Calculated properties

Within PET-MAD-S 1.6+D3(BJ) (machine-learned potential), Al2Se2ClBr in Pmm2 (+2.4% biaxial strain in the (001) plane) is found to have a cell volume per atom of 23.3 Å³/atom.

Within DFT-PBE, Sr3SiSe in P3m1 is found to have a cell volume per atom of 35.5 Å³/atom.

HfSSe in P-3m1 was studied in optB88-vdW, where its cell volume per atom equals 23.6 Å³/atom.

Within DFT-PBE, Mo4AlSe8 in F-43m (started as Imm2) (remark: doubtful: the cell's symmetry or starting geometry may have kept it from a lower structure) is found to have a cell volume per atom of 20.9 Å³/atom.

Within DFT-r2SCAN, KOs2S6 in Fd-3m is found to have a cell volume per atom of 23.7 Å³/atom.

Within SevenNet-l3i5 (machine-learned potential), Cu4In3AlO8 in C2/m is found to have a cell volume per atom of 13.2 Å³/atom.

MnFeNi6 in Fm-3m was studied in MEAM (force field), where its cell volume per atom equals 11.3 Å³/atom.

ZrTiSi2O8 in P3 was studied in DFT-r2SCAN, where its cell volume per atom equals 19.4 Å³/atom.